## unsupported 6-cation-layer (001) slab cleaved from ferroelectric o-ZrO2 (Pca21), polar axis c, with 1 × (O added as a peroxide) on each face per 27 Å² cell, faces named by its polarization as cut
r2SCAN+rVV10 results
remark: not checked against measurements; the film left that phase as it relaxed, and what it became depends on the search
excess stress per surface in the direction of the 5.06 Å cell edge (positive values tensile): -0.06 N/m